Q: What does r2SCAN+D3(BJ) give for the (100) facet of tetragonal Pd₄Au₃Sn intermetallic (I4/mmm) (film 4.2 angstroms in thickness) (remark: doubtful)?
A: The electronic density of states near the Fermi level (within about 0.2 eV) is 0.528 states/eV per atom.

Q: What does r2SCAN give for a (010) film of WSi2C3 (about 14 Å thick (on the ordered crystal's own axes), with Sn for the outermost C)?
A: The electronic density of states near the Fermi level (within about 0.2 eV) is 0.311 states/eV per atom.

Task: estimate the optB88-vdW result for the (100) surface of TiV5 (Cmmm) (4.3 Å film).
Answer: electronic density of states near the Fermi level (within about 0.2 eV) 1.107 states/eV per atom

Task: estimate the LDA result for the (100) surface of Sn2HgBi2 (P-1) (8.8 Å film) (remark: doubtful).
Answer: electronic density of states near the Fermi level (within about 0.2 eV) 0.460 states/eV per atom